Computed values

HSE run on Pt2CuIn4 [R-3m], (11-20) surface, 8.6 Å film (remark: doubtful: it includes the strain energy of another functional's geometry) finished: surface energy = 0.88 J/m^2